DFT results

diamond cubic Si (Fd-3m), Au on Si's site next to S on Si's site, net spin 1 μB at charge 0 and 0 μB at charge -1 by HISS (remark: from an extrapolated curve; such barriers missed their lab check, and real ones can be far lower) => ΔEb for hole capture, q = -1 (classical, from potential energy curves along the configuration coordinate) 1.63 eV
HfZrO4 (Pc, #7), substitutional La impurity at the Zr site, net spin moment: 1 μB for charge 0, 0 μB for charge -1 by r2SCAN (remark: the same atoms are lower as another defect; the host also self-traps holes; from an extrapolated curve; such barriers missed their lab check, and real ones can be far lower) => ΔEb for hole capture, q = -1 (classical, from potential energy curves along the configuration coordinate) 0.12 eV, activation barrier for capture of a hole at charge -1, Marcus model 0.17 eV
4H-SiC, pair made of a substitutional P impurity at the C site and a missing C atom, hexagonal and quasi-cubic C sites, net spin 1 μB at charge +2 and 0 μB at charge +1, metastable configuration at charge +2 by DD-r2SCAN (remark: from an extrapolated curve; such barriers missed their lab check, and real ones can be far lower) => classical barrier for electron capture at charge state +2 (configuration-coordinate diagram) 2.25 eV
β-Ga2O3, pair made of a substitutional S impurity at the O site and a missing O atom, O sites: CN = 3 to Ga, d_avg = 1.91 Å, and CN = 3 to Ga, d_avg = 1.91 Å, M = 0 μB (q = +2), 1 μB (q = +1), metastable at q = +2 by HSE06 (remark: one charge is never the lowest (negative U); one vibration describes it poorly; the host also self-traps holes; such barriers missed their lab check, and real ones can be far lower) => ΔEb for hole capture, q = +1 (classical, from potential energy curves along the configuration coordinate) 0.97 eV
alpha-Al2O3, substitutional W impurity at the Al site, net spin moment: 1 μB for charge +2, 2 μB for charge +1 by HSE06 (remark: a lower state was found; from an extrapolated curve; such barriers missed their lab check, and real ones can be far lower) => ΔEb for hole capture, q = +1 (classical, from potential energy curves along the configuration coordinate) 0.95 eV
bixbyite In2O3 (Ia-3), Te on O's site, net spin 0 μB at charge +6 and 1 μB at charge +5, in a metastable form at charge +6 by HSE06 (remark: it has rearranged away from the named sites; a lower state was found; one charge is never the lowest (negative U); an unsure charge correction; one vibration describes it poorly; the host also self-traps holes; such barriers missed their lab check, and real ones can be far lower) => ΔEb for hole capture, q = +5 (classical, from potential energy curves along the configuration coordinate) 0.03 eV
alpha-quartz SiO2 (P3_221, #154), interstitial F atom, net spin moment: 1 μB for charge 0, 0 μB for charge -1 by r2SCAN (remark: from an extrapolated curve; such barriers missed their lab check, and real ones can be far lower) => ΔEb for hole capture, q = -1 (classical, from potential energy curves along the configuration coordinate) 0.06 eV, activation barrier for capture of a hole at charge -1, Marcus model 0.00 eV
wurtzite ZnO (P6_3mc, #186), pair made of a substitutional Ga impurity at the Zn site and a missing Zn atom, net spin moment: 1 μB for charge 0, 0 μB for charge -1 by HSE06 (remark: such barriers missed their lab check, and real ones can be far lower) => classical barrier for electron capture at charge state 0 (configuration-coordinate diagram) 0.17 eV, Marcus barrier height for electron trapping at the defect with charge 0 0.38 eV, activation barrier for capture of a hole at charge -1, Marcus model 0.00 eV
wurtzite AlN, pair made of a substitutional Mg impurity at the Al site and a missing Al atom, net spin moment: 2 μB for charge -2, 1 μB for charge -3 by r2SCAN (remark: the pair isn't bound at some charges; from an extrapolated curve; such barriers missed their lab check, and real ones can be far lower) => classical barrier for electron capture at charge state -2 (configuration-coordinate diagram) 1.46 eV
B1 MgO, substitutional Mn impurity at the Mg site, net spin moment: 4 μB for charge +1, 5 μB for charge 0 by HISS (remark: from an extrapolated curve; such barriers missed their lab check, and real ones can be far lower) => ΔEb for hole capture, q = 0 (classical, from potential energy curves along the configuration coordinate) 0.30 eV
β-Si3N4, pair made of a missing N atom and an interstitial H atom, on N bonded to 3 Si at 1.73 Å on average, magnetization 0 μB per cell at charge 0 and 1 μB per cell at charge -1, not the lowest-energy form at charge -1 by HSE06 (remark: one charge is never the lowest (negative U); from an extrapolated curve; such barriers missed their lab check, and real ones can be far lower) => classical barrier for electron capture at charge state 0 (configuration-coordinate diagram) 0.01 eV
cubic BAs, substitutional Ge impurity at the B site, net spin moment: 0 μB for charge +1, 1 μB for charge 0 by HSE06 (remark: such barriers missed their lab check, and real ones can be far lower) => classical barrier for electron capture at charge state +1 (configuration-coordinate diagram) 0.00 eV, Marcus barrier height for electron trapping at the defect with charge +1 0.00 eV
tetragonal SrTiO3 (I4/mcm, #140), substitutional Pt impurity at the Ti site, net spin moment: 1 μB for charge +1, 0 μB for charge 0 by r2SCAN (remark: depends on the cell's size; may include a distortion of the host itself; such barriers missed their lab check, and real ones can be far lower) => classical barrier for electron capture at charge state +1 (configuration-coordinate diagram) 0.69 eV
C (Fd-3m), Zr on C's site, net spin 0 μB at charge 0 and 1 μB at charge -1 by HSE06 (remark: such barriers missed their lab check, and real ones can be far lower) => classical barrier for electron capture at charge state 0 (configuration-coordinate diagram) 0.03 eV
zinc-blende GaAs, pair made of antisite Ga on the As sublattice and a missing As atom, total magnetic moment 1 μB for q = 0 and 0 μB for q = -1, metastable configuration at q = -1 by HSE06 (remark: from an extrapolated curve; such barriers missed their lab check, and real ones can be far lower) => ΔEb for hole capture, q = -1 (classical, from potential energy curves along the configuration coordinate) 0.21 eV
zinc-blende ZnTe, missing Te atom, net spin moment: 1 μB for charge +1, 0 μB for charge 0 by r2SCAN (remark: one charge is never the lowest (negative U); one vibration describes it poorly; such barriers missed their lab check, and real ones can be far lower) => classical barrier for electron capture at charge state +1 (configuration-coordinate diagram) 0.07 eV
sinoite (Si2N2O), substitutional Cr impurity at the Si site, net spin moment: 3 μB for charge -3, 4 μB for charge -4 by HISS (remark: one charge is never the lowest (negative U); the same atoms are lower as another defect; the spin is unsure; an unsure charge correction; such barriers missed their lab check, and real ones can be far lower) => classical barrier for electron capture at charge state -3 (configuration-coordinate diagram) 0.00 eV, Marcus barrier height for electron trapping at the defect with charge -3 0.00 eV
InGaZnO4 (P2/m, #10), pair made of a substitutional Hf impurity at the In site and a missing Ga atom, ordered cation arrangement, In site with 6 O at 2.19 Å on average, magnetization 0 μB in charge state +2, 1 μB in charge state +1, metastable geometry in both charge states +2 and +1 by r2SCAN (remark: the same atoms are lower as another defect; the spin is unsure; may be a broken-symmetry spin state; such barriers missed their lab check, and real ones can be far lower) => classical barrier for electron capture at charge state +2 (configuration-coordinate diagram) 0.76 eV, Marcus barrier height for electron trapping at the defect with charge +2 0.78 eV, ΔEb for hole capture, q = +1 (classical, from potential energy curves along the configuration coordinate) 0.05 eV, activation barrier for capture of a hole at charge +1, Marcus model 0.05 eV
monoclinic HfO2 (P2_1/c, #14), interstitial W atom, net spin moment: 1 μB for charge +1, 0 μB for charge 0 by r2SCAN (remark: the spin is unsure; such barriers missed their lab check, and real ones can be far lower) => classical barrier for electron capture at charge state +1 (configuration-coordinate diagram) 0.01 eV, Marcus barrier height for electron trapping at the defect with charge +1 0.01 eV
zircon-type ZrSiO4, missing Zr atom, net spin moment: 0 μB for charge -2, 1 μB for charge -3 by r2SCAN (remark: a lower electronic state was found; one charge is never the lowest (negative U); the carrier changes its orbital on the way; one vibration describes it poorly; such barriers missed their lab check, and real ones can be far lower) => classical barrier for electron capture at charge state -2 (configuration-coordinate diagram) 0.00 eV
zinc-blende GaP (F-43m), Hf on Ga's site, net spin 1 μB at charge 0 and 2 μB at charge -1 by DD-r2SCAN (remark: such barriers missed their lab check, and real ones can be far lower) => classical barrier for electron capture at charge state 0 (configuration-coordinate diagram) 0.13 eV, Marcus barrier height for electron trapping at the defect with charge 0 0.13 eV
anatase TiO2 (I4_1/amd, #141), substitutional N impurity at the O site, total magnetic moment 1 μB for q = +6 and 0 μB for q = +5, metastable configuration at q = +5 by HISS (remark: it has rearranged away from the named sites; one charge is never the lowest (negative U); an unsure charge correction; the host also self-traps holes; such barriers missed their lab check, and real ones can be far lower) => ΔEb for hole capture, q = +5 (classical, from potential energy curves along the configuration coordinate) 0.03 eV, activation barrier for capture of a hole at charge +5, Marcus model 0.02 eV
alpha-quartz GeO2 (P3121), interstitial H, net spin 1 μB at charge 0 and 0 μB at charge -1 by r2SCAN (remark: one charge is never the lowest (negative U); one vibration describes it poorly; such barriers missed their lab check, and real ones can be far lower) => classical barrier for electron capture at charge state 0 (configuration-coordinate diagram) 0.29 eV
zinc-blende InP (F-43m, #216), In self-interstitial, net spin moment: 1 μB for charge +2, 0 μB for charge +1 by HSE06 (remark: such barriers missed their lab check, and real ones can be far lower) => classical barrier for electron capture at charge state +2 (configuration-coordinate diagram) 0.22 eV, Marcus barrier height for electron trapping at the defect with charge +2 0.13 eV, ΔEb for hole capture, q = +1 (classical, from potential energy curves along the configuration coordinate) 0.46 eV, activation barrier for capture of a hole at charge +1, Marcus model 0.54 eV
hafnon (HfSiO4), antisite Si on the Hf sublattice, net spin moment: 1 μB for charge -1, 0 μB for charge -2 by HSE06 (remark: such barriers missed their lab check, and real ones can be far lower) => classical barrier for electron capture at charge state -1 (configuration-coordinate diagram) 0.03 eV, Marcus barrier height for electron trapping at the defect with charge -1 0.01 eV, activation barrier for capture of a hole at charge -2, Marcus model 2.32 eV
hexagonal La2O3, substitutional C impurity at the O site, total magnetic moment 1 μB for q = +5 and 0 μB for q = +4, metastable configuration at q = +5 by DD-r2SCAN (remark: it has rearranged away from the named sites; one charge is never the lowest (negative U); an unsure charge correction; the host also self-traps holes; such barriers missed their lab check, and real ones can be far lower) => ΔEb for hole capture, q = +4 (classical, from potential energy curves along the configuration coordinate) 0.03 eV, activation barrier for capture of a hole at charge +4, Marcus model 0.04 eV
diamond-cubic Ge, pair made of an In substitutional and an In substitutional, net spin moment: 0 μB for charge 0, 1 μB for charge -1 by r2SCAN (remark: the pair isn't bound at some charges; such barriers missed their lab check, and real ones can be far lower) => classical barrier for electron capture at charge state 0 (configuration-coordinate diagram) 0.08 eV
Cu2O (Pn-3m, #224), substitutional N impurity at the O site, net spin moment: 2 μB for charge +1, 1 μB for charge 0 by HISS (remark: such barriers missed their lab check, and real ones can be far lower) => ΔEb for hole capture, q = 0 (classical, from potential energy curves along the configuration coordinate) 0.01 eV, activation barrier for capture of a hole at charge 0, Marcus model 0.01 eV
monoclinic ZrO2, interstitial C atom, total magnetic moment 1 μB for q = +3 and 0 μB for q = +2, metastable configuration at q = +2 by HISS (remark: one charge is never the lowest (negative U); such barriers missed their lab check, and real ones can be far lower) => classical barrier for electron capture at charge state +3 (configuration-coordinate diagram) 0.22 eV, Marcus barrier height for electron trapping at the defect with charge +3 0.13 eV